Simulation summary

SrAg2S2 (P-3m1), (0001) surface, ending in Ag over S by r2SCAN -> out-of-plane displacement of outer silver atoms (positive away from the slab centre) -0.35 Å
hexagonal ZrV6P4(11-20) surface (P-6m2), terminated by P over 2 V by r2SCAN -> surface energy per unit area 2.1 J/m²